ZrSiO4 (zirconium silicate) (space group #141), pair made of an O vacancy and an Al-on-Si substitution, charge 0, spin 1/2, about Cs symmetry, nucleus: O with 1 Al at 1.71 Å and 2 Zr at 2.12 to 2.14 Å, 1.71 Å from the atom with the most spin
functional: hybrid DFT (HSE06)
remark: the sign means little, as η is near 1
nuclear quadrupole coupling constant of ¹⁷O: -2.34 MHz
asymmetry parameter η: 0.94

one C atom on free-standing graphene with a divacancy whose 4 rim atoms are replaced by N and O in turn
functional: RPBE-D3(0) on r²SCAN+rVV10 geometries
remark: r2SCAN+rVV10 missed the one such barrier measured; changing places with one of the sheet's atoms may be far easier; partly strain, at r2SCAN+rVV10's lattice constant
relative energy ΔE at the permeation TS (vs. free atom): -1.77 eV
penetration TS energy referenced to an adatom on the defect-free sheet: -0.63 eV

near-interface As vacancy at Al2O3 on cation-terminated In0.5Ga0.5As(001), 4.9 Å from interface 1 into the In0.5Ga0.5As, whose upper (001) face is cation-terminated and abuts Al2O3
functional: hybrid DFT (HSE06)
remark: one site in one model; one charge is only metastable; includes a wider rearrangement of the stack; this method missed its lab check
ε(+3/+1) − E_VBM, In0.5Ga0.5As: -0.27 eV
ε(+2/+1) − E_VBM, In0.5Ga0.5As: -0.56 eV
ε(+1/0) − E_VBM, In0.5Ga0.5As: 0.84 eV
ε(+1/-1) − E_VBM, In0.5Ga0.5As: 0.77 eV
ε(0/-1) − E_VBM, In0.5Ga0.5As: 0.70 eV
ε(-1/-2) − E_VBM, In0.5Ga0.5As: 1.17 eV

4H-SiC(0001), with one H on each top Si atom, after replacing 9.2 H per nm² by Br, reaction H(surface) + HBr(g) → Br(surface) + H2(g), 0.98 nm² cell
functional: r²SCAN+rVV10
remark: this method missed its lab check on metals; a rebuilt layer, which a real surface needn't reach; on the hexagonally stacked one of this polytype's two terraces
average reaction energy from zero to this coverage: -0.33 eV
average ΔE of reaction over the coverage range from 6.1 per nm² to the present coverage: 0.49 eV

amorphous 2:1:3 indium-gallium-zinc oxide, Ga atom (bonded to 4 O; 2.48 Å from the defect) at interstitial H (charge -1; as H on metal; nearest metals Zn at 1.6 Å, Zn at 1.7 Å, Ga at 2.5 Å, Zn at 2.5 Å and Ga at 3.0 Å)
functional: DFT (r2SCAN)
remark: such values missed their lab check; a learned potential made the glass; usually not the lowest form at this charge
⁷¹Ga quadrupole coupling C_Q (eQV_zz/h): 15.9 MHz
electric field gradient asymmetry parameter: 0.55

ZrB2 (space group P6/mmm), Mn on Zr's site
functional: optB86b-vdW on r²SCAN geometries
remark: not checked against measurements; may not be converged with the cell's size
dissolution energy of Mn with elemental bulk Mn and Zr as reference states: 3.52 eV

amorphous 1:3:6 indium-gallium-zinc oxide, Ga atom (bonded to 4 O; 3.39 Å from the defect) at an O vacancy holding one H (charge -1; as H on metal; the missing O was bonded to 1 Ga and 3 Zn; nearest metals Zn at 1.9 Å, Zn at 2.0 Å, Ga at 2.1 Å, Zn at 2.7 Å and Ga at 2.8 Å)
functional: DFT (r2SCAN)
remark: not checked against measurements; a learned potential made the glass; metals trap two of the electrons, and in HSE06 such forms are almost never as stable as charge +1; without the cell's charged background, about 0.2 eV higher per unit of positive charge; with the core hole its sign may differ
initial-state Ga 1s core-level binding energy shift relative to the Ga average in the defect-free film: 0.00 eV
initial-state gallium 1s core-electron binding energy minus that of the same atom without the defect: 0.08 eV

hydroxylated (111) surface of bixbyite-type In2O3, bearing 3.4 bridging OH groups per square nanometre, reaction OH* + AcOH → OAc* + H2O (surface group's replacement), surface cell area 1.78 nm²
functional: RPBE//r²SCAN+rVV10
remark: not checked against measurements; the product isn't quite the equation's
ΔE_rxn from the separated reactants to the separated products: -0.36 eV
reaction energy to the adsorbed product state, referenced to the separated reactants, before desorption: -0.35 eV
desorption energy of the gas-phase product: 0.00 eV

amorphous SiO2 with one OH group to six Si (modelled as Si36O75H6), reaction Si-OH + H2S → Si-SH + H2O of one molecule with one Si-OH bond, mean over 3 typical bonds
functional: r²SCAN+rVV10
remark: barely checked against measurements; the glass is a bond-switching model; probably about 0.2 eV too low, to judge by coupled cluster on molecules; at some sites a higher saddle may lie on the way
ΔE‡ (relative to the separated gas molecule and glass): 1.50 eV
reaction barrier measured from the molecule's most stable state beside the bond: 1.92 eV

W (tungsten) (space group #229), randomly distributed substitutional F on W sites, concentration of 6.0 per 100 host sites
functional: DFT-PBEsol
remark: many defects may have changed form on relaxing
ρ: 18.7 g/cm3
(V − V_perfect)/V_perfect at equal number of lattice sites (uncertainty ≥ 0.5 pp): -0.7 %

In-Zn-O in the amorphous phase (In:Zn at. ratio 2:1), O atom (bonded to 3 In; 1.81 Å from the defect) at interstitial H (charge +1; as a hydroxyl; nearest metals Zn at 2.4 Å, In at 2.6 Å, In at 2.8 Å, In at 2.9 Å and In at 3.0 Å)
functional: DFT (r2SCAN)
remark: such values missed their lab check; a learned potential made the glass; the structure isn't a minimum in HSE06
nuclear quadrupole coupling constant C_Q of ¹⁷O: 4.87 MHz
electric field gradient asymmetry parameter: 0.31

hydroxylated anatase TiO2 (001) facet with 4.7 singly coordinated OH groups per nm², surface O atom (bonded to H and 2 Ti, and to Ti of the adsorbate; 1.2 Å below the adsorbate-free surface's top heavy atom) beside the adsorbed product of the step O-Ti(OEt)3* + H2O → O-Ti(OH)(OEt)2* + EtOH (earlier: Ti(OEt)4 monomer binds at O-H and loses OEt as EtOH), coverage 0.78 × 10¹⁴ cm⁻²
functional: r²SCAN on r²SCAN+rVV10 geometries
remark: the real surface's full reconstruction is left out; the product may have lower forms
ground-state Bader charge of O: -1.32 e
Bader charge on core-ionised O, counting the hole's positive charge: -1.03 e